First-principles data

The reaction BCl* → B* + Cl* (decomposition of an adsorbed fragment; the group's Cl moves to a surface Ge atom that is bonded to its site) bridging neighbouring atoms of two dimers in one row (Si and Si) on otherwise clean Si0.5Ge0.5(001)-(2×1) strained to the Si lattice constant (−2.0%) (2.36 nm² slab cell) was studied in r²SCAN+rVV10 (remark: a state with two lone dangling bonds may have a lower, spin-polarized form; one random arrangement of the alloy; the reference surface relaxed to a lower form), where its Cl-Ge internuclear distance across the new bond in the optimized product structure equals 2.19 Å.